Computed values

When a single Al adatom at a densely packed step edge of Mo(110) is calculated with transition-state theory on r²SCAN+rVV10 (remark: this method missed its lab check on barriers; the slab's magnetism may be an artefact; the prefactor is assumed, and may be tenfold off), the rate per path of descending the step by exchange (25 °C) is 1.8e-06 s⁻¹, the rate per path of descending the step by exchange (100 °C) is 0.0090 s⁻¹, the rate per path of descending the step by exchange (250 °C) is 150 s⁻¹ and the rate per path of descending the step by exchange (400 °C) is 31000 s⁻¹.

We ran transition-state theory on RPBE with r²SCAN+rVV10's prefactor on a single Cu adatom at an A step (with a square microfacet), with In in every second site of its edge, of Cu(111) (remark: the same calculation in r2SCAN+rVV10 missed its lab check on barriers; the adatom is metastable, as it's lower once it enters or rearranges the surface; the added element's arrangement is assumed; the prefactor is assumed, and may be tenfold off) and found that its rate per path of descending the step by exchange (25 °C) is 1.8e+09 s⁻¹, its rate per path of descending the step by exchange (100 °C) is 7.3e+09 s⁻¹, its rate per path of descending the step by exchange (250 °C) is 3.7e+10 s⁻¹ and its rate per path of descending the step by exchange (400 °C) is 8.9e+10 s⁻¹.

When a single Rh adatom at a square-microfacet (A-type) step on the Ir(111) surface is calculated with transition-state theory on PBEsol with r²SCAN+rVV10's prefactor (remark: the same calculation in r2SCAN+rVV10 missed its lab check on barriers; the prefactor is assumed, and may be tenfold off), the rate per path of descending the step by exchange (25 °C) is 0.010 s⁻¹, the rate per path of descending the step by exchange (100 °C) is 8.0 s⁻¹, the rate per path of descending the step by exchange (250 °C) is 16000 s⁻¹ and the rate per path of descending the step by exchange (400 °C) is 1.1e+06 s⁻¹.

When a single Rh adatom at a B-type step on Rh(111) with Ni in every other edge site is calculated with transition-state theory on PBEsol (remark: the same calculation in r2SCAN+rVV10 missed its lab check on barriers; functionals disagree on its spin; the added element's arrangement is assumed; the prefactor is assumed, and may be tenfold off), the rate per path of descending the step by exchange (25 °C) is 1.1e+09 s⁻¹, the rate per path of descending the step by exchange (100 °C) is 5.1e+09 s⁻¹, the rate per path of descending the step by exchange (250 °C) is 2.9e+10 s⁻¹ and the rate per path of descending the step by exchange (400 °C) is 7.7e+10 s⁻¹.

We ran transition-state theory on RPBE on a single Ir adatom at a square-microfacet (A-type) step on the Co(0001) surface (remark: the same calculation in r2SCAN+rVV10 missed its lab check on barriers; the prefactor is assumed, and may be tenfold off; only a scale, as the barrier is under 3 kT) and found that its rate per path of descending the step by exchange (400 °C) is 1.6e+11 s⁻¹.

When an isolated Ru adatom at the A-type step (square microfacet) of Ru(0001), with every third edge site occupied by Ta is calculated with transition-state theory on PBEsol (remark: the same calculation in r2SCAN+rVV10 missed its lab check on barriers; the added element's arrangement is assumed; the prefactor is assumed, and may be tenfold off), the rate per path of descending the step by exchange (25 °C) is 2600 s⁻¹, the rate per path of descending the step by exchange (100 °C) is 170000 s⁻¹, the rate per path of descending the step by exchange (250 °C) is 2.1e+07 s⁻¹ and the rate per path of descending the step by exchange (400 °C) is 3.1e+08 s⁻¹.

When a single Rh adatom at a densely packed step edge of Ta(110) is calculated with transition-state theory on RPBE with PBEsol's prefactor (remark: the same calculation in r2SCAN+rVV10 missed its lab check on barriers; the prefactor is assumed, and may be tenfold off), the rate per path of descending the step by exchange (25 °C) is 1.1e-05 s⁻¹, the rate per path of descending the step by exchange (100 °C) is 0.031 s⁻¹, the rate per path of descending the step by exchange (250 °C) is 260 s⁻¹ and the rate per path of descending the step by exchange (400 °C) is 39000 s⁻¹.

When a single Al adatom at a B-type step on Al(111) with In in every other edge site is calculated with transition-state theory on RPBE with r²SCAN+rVV10's prefactor (remark: the same calculation in r2SCAN+rVV10 missed its lab check on barriers; the adatom is metastable, as it's lower once it enters or rearranges the surface; the added element's arrangement is assumed; the prefactor is assumed, and may be tenfold off; only a scale, as the barrier is under 3 kT), the rate per path of descending the step by exchange (250 °C) is 2.3e+11 s⁻¹ and the rate per path of descending the step by exchange (400 °C) is 4e+11 s⁻¹.